compound, symmetry, system, functional, remark, result, expt.
Cr2CN, "P-6m2, no. 187", "+2.4% biaxial strain in the (10-10) plane, other dimensions held", GGA-PBEsol, -, calculated band gap 0.00 eV, -
MgZnPI, -, "two-dimensional (2D) nanosheet, +1% uniaxial strain in its plane, at right angles to a shortest lattice vector", HSE06@PBE, -, calculated band gap 1.78 eV, -
HgAs2O6, P-31m, +0.75% biaxial strain in the (0001) plane, GGA-PBE, -, "energy relative to the unstrained cell 1.353 meV/atom; mean in-plane stress, positive in tension 2.488 GPa", -
B2 CoAl, -, on the lattice of CoGa, GGA-PBEsol, -, net moment 0.00 μB per atom, -
wurtzite ZnS, -, started as wurtzite, GGA-PBEsol, -, calculated smallest direct gap 2.155 eV, "band gap 3.91 eV (2H, 2 K, gap at Gamma)"
In3GaN4, "Pc, no. 7", -, r²SCAN, -, hole mass (harmonic mean over directions) 0.155 m_e, -
Sn2Ge2SSe3, "Pm, no. 6", -, DFT-LDA, -, calculated band gap 0.52 eV, -
fcc Ag, -, -, GGA-PBE, -, density of states within about 0.2 eV of the Fermi level 0.274 states/eV per atom; mean Fermi velocity 13.96 10⁵ m/s; shear modulus (Hill average) 27.53 GPa; Young's modulus (Hill average) 75.04 GPa; elastic constant C11 110.9 GPa; elastic constant C12 81.19 GPa, "shear modulus 28 GPa (single crystal), Young's modulus 75 GPa (annealed), C11 124 GPa (A1, single crystal, 298 K, adiabatic), C12 89.7 GPa (single crystal, 293 K, isothermal)"
WMo3Se8, "P-6m2, no. 187", -, rev-vdW-DF2, -, hole mass (harmonic mean over directions) 1.016 m_e, -
anti-CdI2-type Ti2O, "P-3m1, no. 164", -4.5% biaxial strain in the (0001) plane, GFN1-xTB (tight binding), without LO-TO splitting, top optical phonon 354 cm⁻¹, -
CeRuPO, "P4/nmm, no. 129", at 20 GPa, GGA-PBEsol, -, largest spin moment on one atom 0.000 μB, -
Cu3Au-type MnNi3, -, -, SevenNet-0 (machine-learned potential), -, shear modulus (Hill average) 59.24 GPa; Young's modulus (Hill average) 160.2 GPa; elastic constant C11 240.2 GPa; elastic constant C12 151.3 GPa; elastic constant C44 71.80 GPa; Poisson's ratio (Hill average) 0.352, -
cubic CsO4Cl, "F-43m, no. 216", +1.6% biaxial strain in the (001) plane, PBE0@PBE, -, calculated band gap 7.91 eV, -
SrAl6HfO12, "C2, no. 5", -, GGA-PBE, -, calculated smallest direct gap 3.448 eV, -
CsH2SbO4, P21, -2.25% biaxial strain in the (001) plane, GGA-PBE, -, longest distance from Sb to its first shell of neighbours 1.941 Å; strain normal to the (001) plane 2.385 %, -
Zr2GeSiO8, I-4, -1% biaxial strain in the (001) plane, GGA-PBEsol, -, strain normal to the (001) plane 0.910 %, -